crystal, symmetry, case, method, result
NbW3Se7Te, P3m1, "Sb substituting for W (site 1 of 3), 1 in 9", r²SCAN+D3(BJ), average DOS within approximately ±0.4 eV of the Fermi level 0.314 states/eV per atom
CoAl2, "P4/mmm, No. 123", "lead replacing aluminum (Pb(Al)), 1 in 16", LDA, average DOS within approximately ±0.4 eV of the Fermi level 0.497 states/eV per atom
Ti5VGa6, "Immm, No. 71", "neutral antisite gallium on the titanium sublattice (Ga(Ti)) (site 2 of 3), 36-atom cell", HSE06, average DOS within approximately ±0.4 eV of the Fermi level 0.420 states/eV per atom
Ba3Cr2O8 (barium chromate(V)), "R-3m, No. 166", -, vdW-DF2, average DOS within approximately ±0.4 eV of the Fermi level 0.402 states/eV per atom; spin polarization near E_F 98.87 %; largest local spin magnetic moment μ_spin 0.859 μ_B
PdAg8, "I4/mmm, No. 139", "neutral silver vacancy (V(Ag)) (next to 10 Ag and 2 Pd), 27-atom cell", TASK, average DOS within approximately ±0.4 eV of the Fermi level 0.218 states/eV per atom
La3Pd2CuAl3, "P31m, No. 157", -, r2SCAN, average DOS within approximately ±0.4 eV of the Fermi level 0.499 states/eV per atom
Y3Rh2AgIn3, "P31m, No. 157", "neutral antisite rhodium on the yttrium sublattice (Rh(Y)), 27-atom cell", HSE06, average DOS within approximately ±0.4 eV of the Fermi level 0.454 states/eV per atom
B2 nickel monoaluminide, "Pm-3m, No. 221", "platinum replacing aluminum (Pt(Al)), 1 in 16", HSE06, average DOS within approximately ±0.4 eV of the Fermi level 0.277 states/eV per atom
CaLaCo4, "F-43m, No. 216", "neutral antisite calcium on the cobalt sublattice (Ca(Co)), 24-atom cell", r²SCAN+rVV10, average DOS within approximately ±0.4 eV of the Fermi level 0.839 states/eV per atom; spin polarization near E_F -50.30 %; total spin magnetic moment of the cell 16.3 μ_B; largest local spin magnetic moment μ_spin 1.513 μ_B
MgLa2Pd3As4, "C222, No. 21", "zinc replacing palladium (Zn(Pd)) (4-fold site), 1 in 9", vdW-DF2, average DOS within approximately ±0.4 eV of the Fermi level 0.329 states/eV per atom
Cs2Fe4SbP3, "Amm2, No. 38", -, HISS, average DOS within approximately ±0.4 eV of the Fermi level 0.340 states/eV per atom
BaCaZn2Ga2, P-3m1, "Cd substituting for Ga, 1 in 8", r²SCAN+rVV10+SOC, average DOS within approximately ±0.4 eV of the Fermi level 0.466 states/eV per atom